* ZrO2 with the monoclinic P21/c structure and 6.25% cationic substitution by Ti, in-plane lattice fixed to the polar phase's (111) plane at +2% biaxial strain, most stable orientation of this phase, one Zr30Ti2O64 special quasirandom structure: r2SCAN+rVV10 (remark: not checked against measurements) mean static permittivity (at fixed strain) 22.9, static permittivity normal to the film (at fixed strain, with its long axis at about 55° to the film's normal, its twofold axis at about 55° to the film's normal and the normal within its obtuse angle) 23.8, mean optical permittivity 5.16, lowest principal static permittivity (at fixed strain) 18.6, middle principal static permittivity (at fixed strain) 24.5, highest principal static permittivity (at fixed strain) 25.5
* polar Pca2₁ phase of ZrO2 with 3.12 cat.% Zn and compensating vacancies on 1.56% of O sites, (001)-oriented film at 0% biaxial strain, single Zr31ZnO63 special quasirandom structure: r2SCAN+rVV10 (remark: not checked against measurements) mean static permittivity (at fixed strain) 25.1, static permittivity normal to the film (at fixed strain) 27.8, mean optical permittivity 5.01, static permittivity along the long axis a (at fixed strain) 21.1, static permittivity along b (at fixed strain) 26.4, static permittivity along the polar axis c (at fixed strain) 27.8
* polar orthorhombic (Pca21) Hf0.5Zr0.5O2 with Sr on 9.38% of the cation sites and compensating vacancies on 4.69% of the O sites, stress-free, one quasi-random Zr15Hf14Sr3O61 cell: DFT-LDA mean static permittivity (at fixed strain) 25.1, static permittivity along the long axis a (at fixed strain) 21.7, static permittivity along b (at fixed strain) 24.8, static permittivity along the polar axis c (at fixed strain) 28.9
* t-phase Hf0.5Zr0.5O2 (P42/nmc) with 6.25% Sc (cation-site basis) and 1.56% compensating O vacancies (O-site basis), in-plane lattice fixed to the polar phase's (111) plane at -3% biaxial strain, most stable orientation of this phase, one Hf15Zr15Sc2O63 special quasirandom structure: DFT (PBEsol) (remark: the same calculation in r2SCAN+rVV10 missed its lab check; the tetragonal cell is distorted, and is tetragonal only on average) mean static permittivity (at fixed strain) 21.9, static permittivity normal to the film (at fixed strain, with its fourfold axis at about 55° to the film's normal) 18.1, lowest principal static permittivity (at fixed strain) 17.1, middle principal static permittivity (at fixed strain) 20.9, highest principal static permittivity (at fixed strain) 27.7
* (111) MgO/BeO superlattice in the rock-salt structure, 2 and 1 cation planes in turn, stress-free, space group Pc, pseudocubic axes a ≤ b ≤ c, single domain at 0 K and fixed strain: r2SCAN+rVV10 with PBEsol's Born charges and ε∞ (remark: not checked against measurements; the rock-salt cell is probably only metastable; the rock-salt cell is far from its ideal form; functionals give different space groups; r2SCAN+rVV10 misses the rise in permittivity seen in real (Be,Mg)O films) mean static permittivity 9.04, static permittivity normal to the layers 9.36, static permittivity along a 9.03, static permittivity along b 9.03, static permittivity along c 9.06
* m-Hf0.5Zr0.5O2 (space group P21/c) with substitutional Y at 12.5% and Ge at 6.25% of cation sites plus charge-compensating vacancies at 3.12% of O sites, relaxed lattice parameters and positions (zero stress), one Hf13Zr13Y4Ge2O62 SQS, no configurational averaging: DFT-LDA mean static permittivity (at fixed strain) 17.7, lowest principal static permittivity (at fixed strain) 15.1, middle principal static permittivity (at fixed strain) 18.4, highest principal static permittivity (at fixed strain) 19.6
* La/Mo co-substituted Pca2₁ HfO2 (La on 6.25% of cation sites, Mo on 3.12% of cation sites), relaxed lattice parameters and positions (zero stress), one Hf29La2MoO64 SQS, no configurational averaging: DFT-LDA mean static permittivity (at fixed strain) 23.6, static permittivity along the long axis a (at fixed strain) 20.8, static permittivity along b (at fixed strain) 26.4, static permittivity along the polar axis c (at fixed strain) 23.7
* monoclinic Hf0.75Zr0.25O2 (P21/c) missing 4.69% of its O atoms, with the resulting vacancies uncompensated, relaxed lattice parameters and positions (zero stress), one Hf24Zr8O61 SQS, no configurational averaging: DFT-LDA (remark: not checked against measurements) mean static permittivity (at fixed strain) 18.6, mean optical permittivity 5.91, lowest principal static permittivity (at fixed strain) 15.0, middle principal static permittivity (at fixed strain) 19.3, highest principal static permittivity (at fixed strain) 21.3